First-principles data

Ge23Si4 (Fd-3m) by r2SCAN+rVV10 -> static dielectric constant ε0 15.4
LuBF6 (P21/m) by r2SCAN (remark: without LO-TO splitting) -> highest-frequency Γ mode without LO–TO splitting 1102 cm-1
CaZnSbH (P4/nmm) by r2SCAN -> r2SCAN full-QHA average linear CTE at 300 K 21.3 10⁻⁶/K, adiabatic compression heating coefficient at 300 K calculated with the r²SCAN functional 10.1 K/GPa
CrSc6O12 (R-3) by r2SCAN -> ΔHf -3.33 eV/atom
CuBaGe (P-6m2) by r2SCAN -> total magnetic moment per atom 0.00 μ_B/atom
ordered Rb0.5K0.5Br3 (P2/m) by r2SCAN with independent particles and HSE06's gap, at 589 nm -> birefringence at 589 nm (if below the direct band gap) 0.729, sub-direct-gap refractive index n(589 nm) 2.11
HgAgTh (P63/mmc) by r2SCAN (remark: the magnetic order is undecided) -> largest atom-resolved magnetic moment 0.12 μ_B, μ_0M_s 0.00 T, unsigned degree of spin polarisation at EF 0.0 %, energy of the lowest non-ferromagnetic order relative to the ferromagnetic state -4 meV per magnetic atom
ordered GeTe0.8Se0.2 (R3m) by r2SCAN+D4, averaged at 300 K -> avg. mh* 0.48 m₀